crystal	symmetry	case	method	remark	result
α-cristobalite SiO₂(101) slab terminated by 4.9 single Si–OH groups per nm² of surface	-	etch step (*CH2)2(*O)SiF + HF(g) + H2O(g) → (*CH2)2SiF2 + *OH + H2O(g) (HF breaking the Si-O back bond, with H2O as the proton's relay; CH2 in place of two of the site's O neighbours), lateral cell size: 1.63 nm²	rev-vdW-DF2//r2SCAN+rVV10	not checked against measurements; a better way to the gas may need less	desorption energy of the gaseous product 0.64 eV
bare monoclinic HfO₂(001) in a rearranged form	-	recoil ejection of O from the surface, PKA: O with 4 O–Hf bonds to the surface, depth from topmost atom: 2.13 Å, direction: outward normal, cell: 1.06 nm², temperature: 0 K	r2SCAN+rVV10 on r2SCAN geometries	not checked against measurements	frozen-atom removal energy (to take neutral O far away with every atom frozen) 9.82 eV
otherwise Cl-passivated Si(001)-(2 × 1) surface	-	reaction I* + H* → HI(g) (recombinative desorption) at the two atoms of one dimer (Si-I and Si-H), computational cell spanning 2.36 nm^2	RPBE//r2SCAN+rVV10	not checked against measurements	reaction energy (to the separated products) 2.31 eV; reaction energy (to the adsorbed products, before desorption) 2.16 eV; desorption energy of the gaseous product 0.15 eV
strained H:Si(001)-2×1 (ε_∥ = −3.0%)	-	neutral Ga atom on Si's site, computational cell spanning 2.22 nm^2	r2SCAN+rVV10	its k-points omit Γ, so the gap may be too wide	computed gap of the thin slab with its surface states (with Ga in the top atomic layer) 0.21 eV; computed gap of the thin slab with its surface states (with Ga in the second atomic layer) 0.11 eV
SiH₂CH₃–H bond-breaking step SiH₃CH₃* → SiH₂CH₃* + H* on Si-terminated t-WSi₂(112) with 4.0 N(CH₃)₂ nm⁻² preadsorbed	-	periodic surface cell of 1.24 square nanometres	r2SCAN+rVV10//rev-vdW-DF2	the same calculation in rev-vdW-DF2 missed its lab check on clean surfaces' barriers; it binds differently on the clean surface	energy of the transition state less that on the clean surface, both relative to the gas 0.51 eV
gas-phase ligand exchange between Co(CH₂CHCH₂)(CO)₃ and AlH(CH₃)₂ to form CoH(CO)₃ and Al(CH₂CHCH₂)(CH₃)₂	-	-	r2SCAN-D4//ωB97X-D3(BJ) (ωB97X-V for some structures)	not checked against measurements; the saddle lies below the separated products	activation enthalpy at 298 K (from separated reactants, singlet path) 70.3 kJ/mol
gas-phase ligand exchange between BH₂Br and SiH₄ to form BH₃ and SiH₃Br	-	-	ωB97X-D3(BJ)	-	B-H distance (new bond in the first product) 1.20 Å; B-H Mayer bond order (new bond in the first product) 0.98; Hirshfeld charge on the B in the first product 0.18 e; Si-Br distance (new bond in the second product) 2.21 Å; Si-Br Mayer bond order (new bond in the second product) 1.13; Hirshfeld charge on the Si in the second product 0.31 e
cubic gallium antimonide	No. 216	lattice Sb atom given an initial recoil energy, PKA coordinated by 4 Ga, 144-atom supercell, 0 K, recoil direction [0.17 -1 0.01], 48° from the direction to a bonded neighbor, impact parameter 1.8 Å with the Ga atom 4.8 Å ahead	r2SCAN molecular dynamics	-	greatest kinetic energy of any other atom (after a recoil of 17.2 eV) 2.2 eV; greatest kinetic energy of any other atom (after a recoil of 18.8 eV) 3.3 eV; greatest kinetic energy of any other atom (after a recoil of 20.6 eV) 4.6 eV
S penetration into W(100)	-	1.2 S nm⁻², incorporation from the most stable surface site into the most stable subsurface site (2.15–4.3 Å deep)	rev-vdW-DF2 + harmonic transition-state theory	not checked against measurements; the saddle leads to a state with a displaced host atom	log10 of the rate constant in s⁻¹ (200 °C) -55.5; log10 of the rate constant in s⁻¹ (300 °C) -43.7; log10 of the rate constant in s⁻¹ (400 °C) -35.3
3C-SiC	F-43m	vanadium (V, which isn't a vacancy) on Si's site, net spin 1 μB at charge 0 and 2 μB at charge -1	HSE06 + one-dimensional multiphonon theory	other routes probably dominate; depends on where the coupling is taken; such values missed their lab check badly, and real capture can be far faster	direct multiphonon capture cross-section at 300 K (electron capture at charge 0) 3.6e-21 cm²; direct multiphonon capture cross-section at 150 K (electron capture at charge 0) 5.3e-21 cm²; direct multiphonon capture cross-section at 450 K (electron capture at charge 0) 2.9e-21 cm²; direct multiphonon capture coefficient at 300 K (electron capture at charge 0) 7.6e-14 cm³/s; activation energy of the capture cross-section near 300 K (electron capture at charge 0) -0.01 eV
amorphous In-Ga-Zn oxide (In:Ga:Zn = 5:1:3)	-	Zn atom (bonded to 5 O; to 4 O without the defect; 2.98 Å from the defect) at an O vacancy with one H 3.7 Å away (charge +1; as H on metal; the missing O was bonded to 3 In and 1 Zn; the metals nearest to the vacant site are Zn at 1.6 Å, In at 2.1 Å, In at 2.6 Å, Zn at 3.0 Å and In at 3.0 Å)	r2SCAN	not checked against measurements; a learned potential made the glass; without the cell's charged background, about 0.2 eV higher per unit of positive charge; with the core hole its sign may differ	initial-state Zn 1s binding-energy shift (relative to its element's mean in the defect-free film) -0.35 eV; initial-state Zn 1s binding-energy shift (relative to the same atom without the defect) -0.48 eV
TS1 for Si–O cleavage by H₃PO₄ in the SiO₂ cluster model Si(OH)₃-OSi(OH)₃ in aqueous solution	-	1 further explicit water, etchant at 1 mol/L, associative path; at this point: Si-O forms and H transfer	ωB97M-V/SMD//B3LYP-D4	-	Si-O Wiberg bond order (bond to the leaving group) 0.68; intrinsic atomic orbital charge on the central Si 1.91 e; intrinsic atomic orbital charge on the leaving O -1.02 e; Si-O Wiberg bond order (forming bond) 0.26
the aqueous oxidation of the Si-Si bond of Si(OH)F-Si on an edge of a ten-atom cage cut from silicon and capped with H, as on a (100) face (a cluster model of silicon) by H2O2 with HCl	-	3 further explicit waters, etchant at 1 mol/L, its parts already together, multistep oxidation	PBE0-D3(BJ)/SMD//B3LYP-D4	this method missed its lab check; the change with temperature is unreliable	log10 of the Eyring rate per bond in s⁻¹ (80 °C, 1 mol/L of preassociated etchant) 1.8
amorphous InGaO_x (In/Ga = 1/2)	-	In atom (bonded to 5 O; 3.81 Å from the defect) at an O vacancy with one H 3.6 Å away (charge -1; as H on metal; the missing O was bonded to 1 In and 2 Ga; the metals nearest to the vacant site are In at 1.5 Å, Ga at 1.7 Å, In at 2.5 Å, Ga at 3.0 Å and Ga at 3.3 Å)	r2SCAN	such values missed their lab check, which had only other elements; a learned potential made the glass; metals trap two of the electrons, and in HSE06 such forms are almost never as stable as charge +1; the sign means little, as η is near 1	quadrupole coupling C_Q of ¹¹⁵In -174 MHz; field-gradient asymmetry η 0.95
amorphous InZnO_x (In/Zn = 5/1)	-	O atom (bonded to 4 In at 2.13 to 2.44 Å), undefected host, quenched structure no. 7	r2SCAN	such values missed their lab check; a learned potential made the glass	quadrupole coupling C_Q of ¹⁷O 2.14 MHz; field-gradient asymmetry η 0.59
gas-phase reaction of Mo(CH₂CHCHCH₂)₂ with Si₂H₆ giving the oxidative-addition product Mo(CH₂CHCHCH₂)₂(SiH₃)₂	-	-	transition-state theory with Eckart tunneling on PW6B95-D3(BJ)//ωB97X-D3(BJ)	the same calculation in ωB97M-V missed its lab check on rates; needs a change of spin, so may be far slower; may be far slower at low pressure; a path in another spin may be far faster	log10 of the rate constant in cm³ molecule⁻¹ s⁻¹ (100 °C, triplet path, high-pressure limit) -16.8; log10 of the rate constant in cm³ molecule⁻¹ s⁻¹ (200 °C, triplet path, high-pressure limit) -16.5; log10 of the rate constant in cm³ molecule⁻¹ s⁻¹ (300 °C, triplet path, high-pressure limit) -16.2; log10 of the rate constant in cm³ molecule⁻¹ s⁻¹ (400 °C, triplet path, high-pressure limit) -15.9
reaction of adsorbed RhCl(PF₃)₂ with adsorbed H to give adsorbed Rh(PF₃)₂ and adsorbed HCl on Rh(111) pre-covered with 5.1 H atoms per nm²	-	periodic surface cell of 1.57 square nanometres	harmonic transition-state theory on rev-vdW-DF2	this method missed its lab check on clean surfaces' barriers; it may split as it lands; the barrier may be too low, as DFT didn't follow the whole path; DFT didn't follow the whole path; may be too fast, as any rise to the separated fragments isn't counted	log10 of the forward rate constant in s⁻¹ (200 °C, per site at unit coverages) -0.9; log10 of the forward rate constant in s⁻¹ (300 °C, per site at unit coverages) 1.9; log10 of the forward rate constant in s⁻¹ (400 °C, per site at unit coverages) 3.9
cubic trinickel silicide	No. 221	Ru dissolved, chemical potentials bounded by the elemental phases or spontaneous vacancy formation, competing compounds not considered	r2SCAN	not checked against measurements; this route is in doubt	equilibrium activation energy of diffusion as an interstitial, from its most stable site (Ni-rich) 4.81 eV; equilibrium activation energy of diffusion as an interstitial, from its most stable site (Si-rich) 5.39 eV
amorphous InGaO_x (In/Ga = 3/1)	-	O atom (bonded to 2 In and 2 Ga; 3.93 Å from the defect) at an O vacancy (charge 0; the missing O was bonded to 4 In; nearest metals In at 1.8 Å, In at 2.0 Å, In at 2.4 Å, In at 2.6 Å and In at 3.3 Å)	r2SCAN	not checked against measurements; a learned potential made the glass; it may ionize in a larger cell; with the core hole its sign may differ	initial-state O 1s binding-energy shift (relative to its element's mean in the defect-free film) 0.60 eV; initial-state O 1s binding-energy shift (relative to the same atom without the defect) 0.07 eV
orthorhombic nickel monosilicide	No. 62	oxygen in an interstitial position, p(H₂O) = p(H₂) = 1 bar, assuming no compound formation	r2SCAN+rVV10 on rescaled r2SCAN geometries	not checked against measurements	log10 of the solubility in O atoms per host atom (100 °C) -32.6; log10 of the solubility in O atoms per host atom (400 °C) -19.0; log10 of the solubility in O atoms per host atom (800 °C) -12.5
amorphous indium gallium zinc oxide with an atomic ratio of In:Ga:Zn = 3:2:1	-	In atom (bonded to 6 O; 3.88 Å from the defect) at an O vacancy with one H 2.3 Å away (charge -1; as H on metal; the missing O was bonded to 2 In and 2 Ga; the metals nearest to the vacant site are In at 1.8 Å, Ga at 2.2 Å, In at 2.4 Å, Ga at 2.4 Å and In at 2.8 Å)	r2SCAN	such values missed their lab check, which had only other elements; a learned potential made the glass; metals trap two of the electrons, and in HSE06 such forms are almost never as stable as charge +1	quadrupole coupling C_Q of ¹¹⁵In 248 MHz; field-gradient asymmetry η 0.62
amorphous InGaO_x (In/Ga = 1/5)	-	Ga atom (neighbours O at 1.78, 1.85 and 1.95 Å; H at 1.53 Å; nearest metal Ga at 3.17 Å; 1.53 Å from the defect) at an O vacancy holding two H (charge 0; as two H on metals; the missing O was bonded to 1 In and 2 Ga; nearest metals Ga at 1.6 Å, Ga at 2.1 Å, In at 2.4 Å, Ga at 3.2 Å and Ga at 3.6 Å)	LAK ΔSCF on r2SCAN geometries	not checked against measurements; a learned potential made the glass	core-level Ga 2p binding-energy shift (relative to its element's mean in the defect-free film) -0.85 eV
β-Si3N4	P63/m	C on Si's site next to a vacancy of N, on the N site with 3 Si neighbours at a mean 1.73 Å, net spin 1 μB at charge 0 and 0 μB at charge -1, in a metastable form at charge -1	HISS + one-dimensional multiphonon theory with HSE06 coupling	depends on where the coupling is taken; such values missed their lab check badly, and real capture can be far faster	direct multiphonon capture cross-section at 300 K (electron capture at charge 0) 3.4e-15 cm²
amorphous InGaO_x (In/Ga = 1/1)	-	O atom (bonded to 2 In and 1 Ga; 2.38 Å from the defect) at interstitial H (charge -1; as H on metal; nearest metals Ga at 1.7 Å, In at 1.8 Å, Ga at 2.7 Å, In at 3.1 Å and Ga at 3.3 Å)	r2SCAN	not checked against measurements; a learned potential made the glass; usually not the lowest form at this charge; includes a lasting rearrangement of the glass; without the cell's charged background, about 0.2 eV higher per unit of positive charge; with the core hole its sign may differ	initial-state O 1s binding-energy shift (relative to its element's mean in the defect-free film) -0.36 eV; initial-state O 1s binding-energy shift (relative to the same atom without the defect) -0.20 eV